First-principles data

We ran r2SCAN+D4 on rhombohedral Si5Se6 (#166) and found that its formation energy is 0.0 eV/atom.
When hexagonal Tb (#194) is calculated with optB86b-vdW, the formation energy is 0.0 eV/atom.
We ran r2SCAN meta-GGA on Sr4Zn3Si5 (P-6m2) and found that its formation energy is -0.5 eV/atom.
When tetragonal SnPd5Se2 (#139) is calculated with r2SCAN meta-GGA, the formation energy is -0.4 eV/atom.
We ran r2SCAN+rVV10 on rhombohedral La3SrTe4 (#166) and found that its formation energy is -1.9 eV/atom.
When monoclinic CoZr2Si2 (#12) is calculated with r2SCAN meta-GGA, the formation energy is -0.9 eV/atom.
When rhombohedral BS (#160) is calculated with HSE06+D3, the formation energy is -0.5 eV/atom.
We ran r2SCAN meta-GGA on orthorhombic IrNi2 (#71) and found that its formation energy is 0.0 eV/atom.
When tetragonal Mn2HoSi2 (#139) is calculated with r2SCAN meta-GGA, the formation energy is -0.6 eV/atom.
When rhombohedral perovskite AlBiO3 is calculated with r2SCAN+rVV10, the formation energy is -2.3 eV/atom.
We ran r2SCAN meta-GGA on Ni3Cu4Zn (P4mm) and found that its formation energy is 0.0 eV/atom.
When Ho4GaS3 (Pm-3m) is calculated with r2SCAN meta-GGA, the formation energy is -1.9 eV/atom.
When hexagonal Fe6Si2B (#189) is calculated with r2SCAN meta-GGA, the formation energy is -0.3 eV/atom.
We ran r2SCAN+rVV10 on rhombohedral Zn6RhLi12 (#148) and found that its formation energy is -0.1 eV/atom.
When hexagonal Ga3Co2Th (#191) is calculated with r2SCAN meta-GGA, the formation energy is -0.4 eV/atom.
We ran r2SCAN meta-GGA on rhombohedral TlRbO2 (#166) and found that its formation energy is -1.1 eV/atom.